First-principles data

Hf2Mo [Cmcm], [010] axis strained uniaxially by +2%
functional: MACE-MPA-0 (machine-learned potential)
E_strain: 3.218 meV/atom
σ (uniaxial, tension positive): 2.646 GPa

brownmillerite-type In2O5Sr2, [100] axis strained uniaxially by -0.8%
functional: SG4
E_strain: 0.361 meV/atom
σ (uniaxial, tension positive): -0.804 GPa

Ca2IN [P6_3/mmc], (10-10) in-plane biaxial strain of +3%, no out-of-plane cell relaxation
functional: r²SCAN
E_strain: 15.43 meV/atom
avg. in-plane stress (+ = tension): 3.360 GPa

Cd2HgMgS4 [I-42m], +0.5% equibiaxial strain in (001)
functional: r²SCAN
E_strain: 0.180 meV/atom
avg. in-plane stress (+ = tension): 0.231 GPa

marcasite ferrous disulfide, (001) in-plane biaxial strain of +1.5%, no out-of-plane cell relaxation
functional: WC
E_strain: 6.993 meV/atom
avg. in-plane stress (+ = tension): 5.835 GPa

Al3InP2Sb2 [Cm], +2.25% shear deformation between [010] and [001]
functional: r²SCAN
E_strain: 1.442 meV/atom
stress in shear: 0.791 GPa

tungsten triselenide (WSe3) [Im-3], -3% equibiaxial strain in (001)
functional: r²SCAN
E_strain: 26.94 meV/atom
avg. in-plane stress (+ = tension): -7.087 GPa

antifluorite Li2Te [Fm-3m], -1.5% biaxial strain in the (001) plane
functional: PBEsol+D3(BJ)
E_strain: 1.735 meV/atom
avg. in-plane stress (+ = tension): -0.873 GPa

BGaNP [P3m1], -4.5% equibiaxial strain in (10-10)
functional: PBEsol
E_strain: 69.69 meV/atom
avg. in-plane stress (+ = tension): -22.29 GPa

Ta2O5 [Cmmm], +1.2% biaxial strain in the (100) plane
functional: r²SCAN
E_strain: 6.206 meV/atom
avg. in-plane stress (+ = tension): 5.901 GPa

stannite copper zinc tin sulphide, [100] axis strained uniaxially by +1.5%
functional: N12
E_strain: 0.654 meV/atom
σ (uniaxial, tension positive): 0.824 GPa

CaGe4O9 [C2], +0.5% equibiaxial strain in (010)
functional: LDA
E_strain: 0.425 meV/atom
avg. in-plane stress (+ = tension): 1.172 GPa

AlSiP [P3m1], -4.5% biaxial strain in the (0001) plane
functional: rSCAN
E_strain: 58.73 meV/atom
avg. in-plane stress (+ = tension): -10.76 GPa

VFeSb [F-43m], +1.5% uniaxial strain along [001]
functional: PBEsol
E_strain: 2.623 meV/atom
σ (uniaxial, tension positive): 3.600 GPa

Pb4SeTe3 [P4/mmm], +3% equibiaxial strain in (110)
functional: r2SCAN+rVV10
E_strain: 21.66 meV/atom
avg. in-plane stress (+ = tension): 3.268 GPa

alpha-cristobalite germanium(IV) oxide [P4_12_12], +1% equibiaxial strain in (110)
functional: BLYP
E_strain: 0.184 meV/atom
avg. in-plane stress (+ = tension): 0.407 GPa

zinc-blende ZnS, [110] axis strained uniaxially by +3%
functional: r²SCAN
E_strain: 5.026 meV/atom
σ (uniaxial, tension positive): 2.771 GPa

AlLaTe2 [Pm], [001] axis strained uniaxially by -2.4%
functional: LDA
E_strain: 5.534 meV/atom
σ (uniaxial, tension positive): -2.687 GPa

Nb2VMn3 [P4/mmm], +3% biaxial strain in the (110) plane, other dimensions held
functional: MACE-MPA-0 (machine-learned potential)
E_strain: 34.97 meV/atom
avg. in-plane stress (+ = tension): 12.27 GPa

Bi3SbSe2Te4 [R3m], [1-100] axis strained uniaxially by -1.5%
functional: rVV10
E_strain: 1.150 meV/atom
σ (uniaxial, tension positive): -0.738 GPa

AsAuO2 [P2_1/m], +1.6% equibiaxial strain in (001)
functional: r²SCAN
E_strain: 1.225 meV/atom
avg. in-plane stress (+ = tension): 0.762 GPa

Cd2P3SbSn2 [C2], +3% equibiaxial strain in (010)
functional: r²SCAN
E_strain: 11.33 meV/atom
avg. in-plane stress (+ = tension): 2.122 GPa

Cu2SeSnTe3Zn [Cm], +3% equibiaxial strain in (001)
functional: HSE06
E_strain: 9.636 meV/atom
avg. in-plane stress (+ = tension): 1.811 GPa

O12WY6 [R-3], [0001] axis strained uniaxially by +1.2%
functional: PET-MAD-S 1.6 (machine-learned potential)
E_strain: 1.252 meV/atom
σ (uniaxial, tension positive): 2.461 GPa

AgK2O4Sb [I-4], -2% equibiaxial strain in (001)
functional: r²SCAN
E_strain: 2.879 meV/atom
avg. in-plane stress (+ = tension): -1.118 GPa

Cr3Si [Pm-3n], -2.4% biaxial strain in the (110) plane
functional: PET-OMat-S (machine-learned potential)
E_strain: 21.20 meV/atom
avg. in-plane stress (+ = tension): -12.85 GPa

Cd2Fe3Si [R-3m], +1.6% equibiaxial strain in (0001)
functional: r²SCAN
remark: doubtful
E_strain: 4.538 meV/atom

BrH3S [R3m], under uniaxial strain of +3% in the [1-100] direction, other dimensions fixed
functional: r2SCAN+D4
E_strain: 1.405 meV/atom
σ (uniaxial, tension positive): 1.012 GPa

BBiS4Sr [C2/m], (100) in-plane biaxial strain of +2.4%, no out-of-plane cell relaxation
functional: PBEsol
E_strain: 6.925 meV/atom
avg. in-plane stress (+ = tension): 1.890 GPa

As4Ga3In2Sb [R3m], (0001) in-plane biaxial strain of +2%, no out-of-plane cell relaxation
functional: PBEsol
E_strain: 8.391 meV/atom
avg. in-plane stress (+ = tension): 2.466 GPa

Ge5Si [I-4m2], -0.8% equibiaxial strain in (001)
functional: SOGGA
E_strain: 1.407 meV/atom
avg. in-plane stress (+ = tension): -1.145 GPa

CdS2Zn [P3m1], +1% equibiaxial strain in (0001)
functional: Stillinger-Weber (force field)
E_strain: 2.132 meV/atom
avg. in-plane stress (+ = tension): 1.517 GPa